We ran rev-vdW-DF2 on near-surface F diffusion into the Si-terminated ZrSi$_{2}$(021) slab (axes c < a < b, the most weakly bound atom of an adsorbed layer of 4.9 F atoms/nm² (3 per cell), with the others left on the surface, from its most stable site up to 2.58 Å deep to that 2.58 to 5.16 Å deep) (remark: not checked against measurements; metastable, as a structure with another adatom moved lies lower; the saddle leads to a state with another adatom moved; not the effective barrier, as the route passes a lower minimum that would trap the atom) and found that its transition-state energy relative to the initial state, excluding zero-point energy is 0.48 eV.
When outward diffusion of boron at the ε-TaN(10$\bar{1}$1) surface with N termination (1.2 B/nm², most stable site at 2.15–4.3 Å depth → most stable site at depth ≤ 2.15 Å) is calculated with r2SCAN+rVV10 on rescaled rev-vdW-DF2 geometries (remark: not checked against measurements; the saddle leads to a state with a displaced host atom; not the effective barrier, as the route passes a lower minimum that would trap the atom), the transition-state energy relative to the initial state, excluding zero-point energy is 1.48 eV.
When C diffusion into the Ni/Si-terminated NiSi(111) surface (in the b < a < c setting, C surface density 1.3 atoms/nm², from the most stable site in the top 2.15 Å to the most stable site 2.15 to 4.3 Å below the surface) is calculated with BEEF-vdW on rescaled rev-vdW-DF2 geometries (remark: not checked against measurements; a host atom moved far off its site; not the effective barrier, as the route passes a lower minimum that would trap the atom), the transition-state energy relative to the initial state, excluding zero-point energy is 1.24 eV.
When F out-diffusion at the Si-terminated C49-TiSi$_{2}$(021) surface (axes a < c < b, the most weakly bound atom of an adsorbed layer of 9.8 F atoms/nm² (8 per cell), with the others left on the surface, from its most stable site 2.37 to 4.73 Å deep to that up to 2.37 Å deep) is calculated with r2SCAN+rVV10 on rescaled rev-vdW-DF2 geometries (remark: not checked against measurements; the real surface would probably be partly covered by its own adatoms; a lower minimum on the inner side makes the barrier from there higher; the saddle leads to a state with a displaced host atom; not the effective barrier, as the route passes a lower minimum that would trap the atom), the transition-state energy relative to the initial state, excluding zero-point energy is 0.17 eV.
When inward transport of oxygen atoms at the (111)-oriented palladium surface (1.7 × 10¹⁴ O atoms/cm², migration from the most favorable site no deeper than 2.15 Å to the most favorable one 2.15–4.3 Å deep) is calculated with RPBE on rescaled rev-vdW-DF2 geometries (remark: not checked against measurements; not the effective barrier, as the route passes a lower minimum that would trap the atom), the transition-state energy relative to the initial state, excluding zero-point energy is 0.94 eV.
When outward diffusion of S at the Si-terminated NbSi2(10-12) surface (1.0 S atoms/nm², from its most stable site 2.15 to 4.3 Å deep to that up to 2.15 Å deep) is calculated with BEEF-vdW on rescaled rev-vdW-DF2 geometries (remark: not checked against measurements; metastable, as a structure with a displaced host atom lies over 1 eV lower; the saddle leads to a state with a displaced host atom; not the effective barrier, as the route passes a lower minimum that would trap the atom), the transition-state energy relative to the initial state, excluding zero-point energy is 0.14 eV.
We ran r2SCAN+rVV10 on rescaled rev-vdW-DF2 geometries on S migration toward the interior of rhodium at its stepped (211) surface (1.4 × 10¹⁴ S atoms/cm², migration from the most favorable site no deeper than 2.15 Å to the most favorable one 2.15–4.3 Å deep) (remark: not checked against measurements; the slab may have a lower magnetic state; a host atom moved far off its site; the saddle leads to a state with a displaced host atom; not the effective barrier, as the route passes a lower minimum that would trap the atom) and found that its transition-state energy relative to the initial state, excluding zero-point energy is 2.40 eV.